Computed values

compound, symmetry, system, method, strain energy E_s [meV atom⁻¹], average in-plane stress (σ_xx + σ_yy)/2 (tensile > 0) [GPa]
Co5CuTi6, Cmmm, +1% biaxial strain in the (100) plane, EAM (force field), 1.981, 2.176